First-principles data

[r²SCAN+rVV10] HfO2, tetragonal, S.G. P42/nmc, cation sites 3.12% Ba and 3.12% W, zero pressure, one Hf30BaWO64 SQS (remark: the tetragonal cell is distorted, and is tetragonal only on average): mean Born charge of barium = 2.87 e, mean Born charge of hafnium = 5.26 e, mean Born charge of tungsten = 6.37 e, mean Born charge of oxygen = -2.61 e